Calculated properties

formula	space group	theory	result	experimental value
tetragonal LiNb3O4	P-4m2	r²SCAN	ρ_calc 6.84 g/cm³; E_hull (compound itself excluded from the hull) 540 meV per atom; cohesive energy 5.90 eV atom⁻¹; DOS(E_F) 0.43 per eV per atom	-
Ti5Rh4Pb2	I4/mmm	r2SCAN+rVV10	ρ_calc 9.06 g/cm³; cohesive energy 5.44 eV atom⁻¹; DOS(E_F) 0.63 per eV per atom	-
tetragonal BiOI	P4/nmm	r2SCAN+D4	ρ_calc 7.83 g/cm³; E_hull (compound itself excluded from the hull) -35 meV per atom	density = 7.92 g/cm³
Zr4Cu7Al4	I-42m	r²SCAN	ρ_calc 6.55 g/cm³; E_hull (compound itself excluded from the hull) 27 meV per atom; cohesive energy 4.68 eV atom⁻¹; DOS(E_F) 0.33 per eV per atom	-
monoclinic strontium pyrophosphate (Sr2P2O7)	C2/c	r2SCAN+rVV10	ρ_calc 4.07 g/cm³; E_hull (compound itself excluded from the hull) -10 meV per atom; cohesive energy 5.88 eV atom⁻¹	Sr2P2O7 (α, Pna21): density = 3.65 g/cm³ (X-ray)
rhombohedral barium cyanamide (BaCN2)	R-3m	r2SCAN+rVV10	ρ_calc 3.65 g/cm³; E_hull (compound itself excluded from the hull) 15 meV per atom; cohesive energy 5.83 eV atom⁻¹	BaCN2 (orthorhombic, Pn21a or Pnma): density = 3.11 g/cm³ (single crystal, X-ray density, X-ray diffraction)
orthorhombic K2PdO2	Immm	r2SCAN+rVV10	ρ_calc 4.56 g/cm³; E_hull (compound itself excluded from the hull) -88 meV per atom; cohesive energy 3.63 eV atom⁻¹	density = 4.44 g/cm³ (X-ray density, X-ray diffraction)
orthorhombic LaNdPt2InSnGe2	Immm	r²SCAN	ρ_calc 9.71 g/cm³; DOS(E_F) 0.351 per eV per atom	-
Co2ZrPb	Fm-3m	r²SCAN	ρ_calc 10.80 g/cm³; E_hull (compound itself excluded from the hull) 104 meV per atom; cohesive energy 4.59 eV atom⁻¹; DOS(E_F) 0.20 per eV per atom	-
orthorhombic MnIBr	P2221	r2SCAN+rVV10	ρ_calc 4.20 g/cm³; E_hull (compound itself excluded from the hull) 64 meV per atom; cohesive energy 3.08 eV atom⁻¹	-
hexagonal CaRh3B2	P6/mmm	r²SCAN	ρ_calc 7.88 g/cm³; E_hull (compound itself excluded from the hull) -9 meV per atom; cohesive energy 5.80 eV atom⁻¹; DOS(E_F) 0.18 per eV per atom	-
orthorhombic Mg4Rh3PtGa	Amm2	r²SCAN	ρ_calc 8.11 g/cm³; E_hull (compound itself excluded from the hull) 20 meV per atom; cohesive energy 4.18 eV atom⁻¹; DOS(E_F) 0.23 per eV per atom	-
rhombohedral AgScSn2S6	R3	r²SCAN	ρ_calc 4.18 g/cm³; E_hull (compound itself excluded from the hull) 45 meV per atom; cohesive energy 3.94 eV atom⁻¹	-
tetragonal Hf3VGeBi	P4/nmm	r2SCAN+rVV10	ρ_calc 11.55 g/cm³; E_hull (compound itself excluded from the hull) 133 meV per atom; cohesive energy 5.64 eV atom⁻¹; DOS(E_F) 0.81 per eV per atom	-
Ba2PbMnO6	Fm-3m	r2SCAN+U	ρ_calc 7.67 g/cm³; E_hull (compound itself excluded from the hull) 68 meV per atom	-
LiRhO2	P-3m1	r2SCAN+rVV10	ρ_calc 6.17 g/cm³; E_hull (compound itself excluded from the hull) 59 meV per atom; cohesive energy 4.68 eV atom⁻¹	-
Cs2ICl	Fm-3m	r2SCAN+rVV10	ρ_calc 4.32 g/cm³; E_hull (compound itself excluded from the hull) 50 meV per atom; cohesive energy 3.10 eV atom⁻¹	-
trigonal RhPd8B	P-31m	r²SCAN	ρ_calc 11.25 g/cm³; E_hull (compound itself excluded from the hull) 53 meV per atom; cohesive energy 4.53 eV atom⁻¹; DOS(E_F) 0.68 per eV per atom	-
Li2SnS3	C2/m	r2SCAN+rVV10	ρ_calc 3.52 g/cm³; E_hull (compound itself excluded from the hull) -23 meV per atom; cohesive energy 3.72 eV atom⁻¹	Li2SnS3 (monoclinic, C2/c): density = 3.507 g/cm³ (X-ray density)
gamma′-trinickel aluminide	-	r²SCAN	ρ_calc 7.69 g/cm³; E_hull (compound itself excluded from the hull) -39 meV per atom; cohesive energy 4.81 eV atom⁻¹; DOS(E_F) 0.51 per eV per atom	density = 7.5 g/cm³, cohesive energy = 4.62 eV per atom (L1_2)
monoclinic InHf2SbO8	Pc	r²SCAN	ρ_calc 8.21 g/cm³; cohesive energy 6.09 eV atom⁻¹	-
tetragonal Cu2ZnO4	I41/amd	r²SCAN	ρ_calc 5.57 g/cm³; E_hull (compound itself excluded from the hull) 36 meV per atom; cohesive energy 3.84 eV atom⁻¹	-
tetragonal KBa2NbO5	I4/mcm	r²SCAN	ρ_calc 4.82 g/cm³; E_hull (compound itself excluded from the hull) 94 meV per atom; cohesive energy 5.62 eV atom⁻¹	-
SrNi2Si2	I4/mmm	r²SCAN	ρ_calc 5.19 g/cm³; E_hull (compound itself excluded from the hull) 23 meV per atom; cohesive energy 4.65 eV atom⁻¹; DOS(E_F) 0.57 per eV per atom	-